Within PBE+D3(BJ), Mg2ZnCl6 [C2/m] (remark: without LO-TO splitting) is found to have a highest optical phonon frequency at Γ of 327 cm⁻¹.